Task: estimate the r2SCAN result for CmSF [P4/nmm, No. 129].
Answer: formation energy -3.2 eV/atom

Q: What does r2SCAN give for Cr2Ru5 [C2/c, No. 15]?
A: The formation energy is 0.1 eV/atom.

Q: What does r2SCAN give for Sc12RuAl3 [P4/mmm, No. 123]?
A: The formation energy is -0.2 eV/atom.

Task: estimate the r2SCAN result for Ba2Mg7 [R-3m].
Answer: formation energy -0.1 eV/atom

Q: What does r2SCAN give for Sr2PdAg3In4 [P-4m2, No. 115]?
A: The formation energy is -0.4 eV/atom.

Q: What does r2SCAN give for La2MgGa2 [P4/mbm]?
A: The formation energy is -0.6 eV/atom.

Task: estimate the r2SCAN result for Sc3O3(AsO4) [R3m, No. 160].
Answer: formation energy -3.0 eV/atom

Task: estimate the r2SCAN result for Y5Si3C [P63/mcm, No. 193].
Answer: formation energy -0.7 eV/atom

Q: What does r2SCAN give for VCr3Mn4 [Pmmm, No. 47]?
A: The formation energy is -0.1 eV/atom.

Task: estimate the r²SCAN+rVV10 result for Ba3GeTe4 [Pmn21, No. 31].
Answer: formation energy -1.5 eV/atom

Task: estimate the r2SCAN result for LaMgRu [C2/m, No. 12].
Answer: formation energy -0.2 eV/atom

Task: estimate the r2SCAN result for La4PNS2 [P2/m, No. 10].
Answer: formation energy -2.0 eV/atom

Q: What does r2SCAN give for CaTi2Rh2 [I4/mmm, No. 139]?
A: The formation energy is -0.6 eV/atom.

Task: estimate the r²SCAN+rVV10 result for Sr6SbP2Cl3 [C2/m, No. 12].
Answer: formation energy -1.9 eV/atom

Q: What does r2SCAN give for SrMgAu2Ga [I-4m2]?
A: The formation energy is -0.7 eV/atom.

Q: What does r²SCAN+rVV10 give for C3H3F3LiNO3S [P21/c]?
A: The formation energy is -1.1 eV/atom.